DFT results

Sr8Sb4SeS [I-4] was studied in r2SCAN+rVV10, where its energy of formation equals -1.56 eV/atom.
Within r2SCAN+rVV10, Cs2PdSe16 [P-4b2] is found to have an energy of formation of -0.35 eV/atom.
Within r2SCAN+U, TaMoO4 [I4_1md] is found to have an energy of formation of -2.71 eV/atom.
Y2Ir3Cu [P4_332] was studied in DFT-r2SCAN, where its energy of formation equals -0.78 eV/atom.
LiSrCa4BiS2F10 [I4mm] was studied in r2SCAN+rVV10, where its energy of formation equals -3.56 eV/atom.
GeTe2 [Ibam] was studied in r2SCAN+rVV10, where its energy of formation equals 0.01 eV/atom.
LaBiHf2O7 [P4_3] was studied in DFT-r2SCAN, where its energy of formation equals -3.25 eV/atom.
Hf3Se4 [P63/mmc] was studied in r2SCAN+rVV10, where its energy of formation equals -1.33 eV/atom.
Within DFT-PBEsol, Li12Al3Si4 [I-43d] is found to have an energy of formation of -0.16 eV/atom.
CuBe3GaO5 [R3m] was studied in DFT-r2SCAN, where its energy of formation equals -2.34 eV/atom.
Mg2CdAs2 [Fdd2] was studied in r2SCAN+rVV10, where its energy of formation equals -0.52 eV/atom.
Sr2Cu(PO4)2 [C2/m] was studied in r2SCAN+U, where its energy of formation equals -2.78 eV/atom.
YBeAl [P-6m2] was studied in DFT-r2SCAN, where its energy of formation equals -0.30 eV/atom.
Sr9Y2O12 [Cmmm] was studied in r2SCAN+rVV10, where its energy of formation equals -3.19 eV/atom.
Within DFT-r2SCAN, LaBiO4 [Cmc21] is found to have an energy of formation of -2.13 eV/atom.
Within DFT-r2SCAN, Na12Sr2Ca(CN2)9 [P-3m1] is found to have an energy of formation of -0.70 eV/atom.
MnAu7 [Fm-3m] was studied in DFT-r2SCAN, where its energy of formation equals -0.08 eV/atom.
Within DFT-r2SCAN, Hf3C2O [P-3m1] is found to have an energy of formation of -1.65 eV/atom.
Y2Ni2O7 [Fd-3m] was studied in DFT-r2SCAN, where its energy of formation equals -2.28 eV/atom.
Ru3OsSi4 [Im-3m] was studied in DFT-r2SCAN, where its energy of formation equals -0.57 eV/atom.
Na2PtAl3O6 [R-3m] was studied in DFT-r2SCAN, where its energy of formation equals -2.59 eV/atom.
Within optB86b-vdW, Cd(ClO4)2 [P-3] is found to have an energy of formation of -0.20 eV/atom.
WRh2 [Pnma] was studied in DFT-r2SCAN, where its energy of formation equals -0.26 eV/atom.
Within DFT-HSE06, low quartz (SiO2) is found to have an energy of formation of -2.92 eV/atom. Experimentally, SiO2 (P3221) has a formation enthalpy of -910.4 kJ/mol, or -3.145 eV/atom (α-quartz, single crystal, 298 K).